[HSE06 hybrid DFT] trigonal Ir₂HfSc₂ (No. 164) (remark: doubtful: it includes the strain energy of another functional's geometry): heat of formation = -1.00 eV/atom
[DFT (PBEsol)] orthorhombic Ga₂CuSc (No. 63): heat of formation = -0.52 eV/atom
[r2SCAN meta-GGA] orthorhombic SnAu₂SrSe₄ (No. 23): heat of formation = -0.77 eV/atom
[DFT (PBEsol)] rhombohedral ZnRh₂Ba (No. 160): heat of formation = -0.22 eV/atom